Computed values

Ga2S2Te in I41md, (100) surface, 14.5 Å film | PET-MAD-S 1.6 (machine-learned potential) | surface energy per unit area: 0.60 J/m^2